Calculated properties

1. chalcopyrite CdSiAs<sub>2</sub>: PBE hole eff. mass (directional harmonic avg.) 0.077 m_e
2. SrCaTiZrO<sub>6</sub> [F-43m, #216]: r²SCAN (remark: doubtful) hole eff. mass (directional harmonic avg.) 1.235 m_e
3. ZnTe [P6<sub>3</sub>mc, #186], -0.75% uniaxial strain along [11-20]: PBE hole eff. mass (directional harmonic avg.) 0.220 m_e, energy difference ΔE with respect to the unstrained lattice 0.315 meV atom⁻¹, uniaxial stress σ (positive in tension) -0.460 GPa [experimental value: unstrained ZnTe (zincblende, F-43m): hole mass 0.65 m_e]
4. CdZnSSe [P3m1, #156], +1.2% uniaxial strain along [0001]: LAK hole eff. mass (directional harmonic avg.) 0.429 m_e
5. Li<sub>2</sub>GeS<sub>3</sub> [Cc, #9]: SCAN (remark: doubtful) hole eff. mass (directional harmonic avg.) 0.858 m_e
6. InAlSb<sub>2</sub> [Pmn2<sub>1</sub>, #31]: SCAN hole eff. mass (directional harmonic avg.) 0.114 m_e
7. PbSnS<sub>2</sub> [R3m, #160]: PBE hole eff. mass (directional harmonic avg.) 0.597 m_e
8. LaYNb<sub>2</sub>O<sub>8</sub> [P2, #3], +1.5% biaxial strain in the (100) plane: PBEsol hole eff. mass (directional harmonic avg.) 1.914 m_e, energy difference ΔE with respect to the unstrained lattice 4.004 meV atom⁻¹, average of the two in-plane principal stresses (tension taken as positive) 3.547 GPa